Computed values

Calculations on a sheet of InCl3 with DFT (LDA) yield an EA of 4.45 eV. Calculations on a sheet of CaHI (on the lattice of CaHBr) with r²SCAN+D3(BJ)-ATM+SOC yield an EA of 2.51 eV. Calculations on an isolated sheet of SnGeS4 with HSE06@PBE yield an EA of 5.29 eV. Calculations on an isolated sheet of AuHO2 with DFT-PBE (remark: doubtful) yield an EA of 4.98 eV. With HSE06@PBE, we obtain for an isolated sheet of WSe2 an EA of 3.05 eV. With DFT-PBE, we obtain for an isolated sheet of CoCl2 (+3.6% biaxial strain in its plane) an EA of 5.98 eV. Calculations on a sheet of Ge2MoCrSe6 with DFT-HSE06 (remark: not the ground state) yield an EA of 4.72 eV. With rSCAN, we obtain for an isolated sheet of SnO2 an EA of 5.45 eV. With DFT-PBEsol, we obtain for a sheet of Bi4S3Te3 (+2% uniaxial strain in its plane, at right angles to a shortest lattice vector) (remark: doubtful) an EA of 4.47 eV. Calculations on a sheet of HfS3 (+1.6% biaxial strain in its plane) with DFT-HSE06 yield an EA of 4.49 eV. With DFT-PBE, we obtain for an isolated sheet of WMoSe4 (+1.2% uniaxial strain in its plane, at right angles to a shortest lattice vector) an EA of 3.59 eV. With HSE06@PBE, we obtain for an isolated sheet of SrBi2O4 an EA of 1.77 eV. Calculations on an isolated sheet of WMoS2Se2 with PW91 yield an EA of 4.04 eV. With HSE06@PBE, we obtain for a sheet of GaS an EA of 3.34 eV. With DFT-PBEsol, we obtain for a sheet of Mo2S3Se (remark: doubtful) an EA of 3.88 eV. With optB88-vdW, we obtain for an isolated sheet of SnSSe (+2.4% uniaxial strain along a shortest lattice vector, other dimensions held) (remark: doubtful) an EA of 6.12 eV. With DFT (LDA), we obtain for an isolated sheet of Bi3SbSe6 (+2% uniaxial strain in its plane, at right angles to a shortest lattice vector) an EA of 5.45 eV. With WC, we obtain for an isolated sheet of BiSbCl6 an EA of 4.24 eV. Calculations on an isolated sheet of W2SSe3 with DFT-PBEsol (remark: doubtful) yield an EA of 3.48 eV. Calculations on a sheet of SnSb2Te4 with DFT-PBEsol yield an EA of 4.28 eV. Calculations on an isolated sheet of MoSSe with MS2 (remark: doubtful) yield an EA of 4.42 eV. With DFT-PBE, we obtain for a sheet of WMoS4 an EA of 4.10 eV. Calculations on an isolated sheet of Mo3S5Te with DFT-PBEsol (remark: doubtful) yield an EA of 3.69 eV. Calculations on an isolated sheet of ZrSnS4 (-1% biaxial strain in its plane) with DFT (LDA) yield an EA of 6.46 eV. Calculations on an isolated sheet of Ge3Si3P4As2 (+1% biaxial strain in its plane) with DFT-PBEsol (remark: doubtful) yield an EA of 4.04 eV. With DFT (LDA), we obtain for an isolated sheet of BiSb3Se3Te3 (+3% uniaxial strain in its plane, at right angles to a shortest lattice vector, other dimensions held) (remark: doubtful) an EA of 5.20 eV. Calculations on an isolated sheet of Ba2SnGeTe4 with vdW-DF-cx (remark: doubtful) yield an EA of 2.88 eV. Calculations on an isolated sheet of HfSe2 with DFT-PBE yield an EA of 5.06 eV. With DFT-PBE, we obtain for a sheet of Sn2N2ClBr (remark: doubtful) an EA of 6.16 eV. With RPBE, we obtain for an isolated sheet of Sn2SO (+1% biaxial strain in its plane) (remark: doubtful) an EA of 3.39 eV. Calculations on an isolated sheet of GeSb2Se4 with r²SCAN+rVV10 (remark: doubtful) yield an EA of 4.67 eV. Calculations on a sheet of GeBiSbS4 with DFT-PBEsol (remark: doubtful) yield an EA of 5.98 eV.